DFT results

According to PBEsol, ordered BaZr0.5Ti0.5O3 (P4mm) has a frequency of the lowest Γ-point optical mode (negative values denote imaginary frequencies) of 89.94 cm^-1, an average high-frequency dielectric constant of 5.365, a polarization-averaged long-wavelength refractive index of 2.316 and an optical anisotropy Δn (ne − no) of -0.089.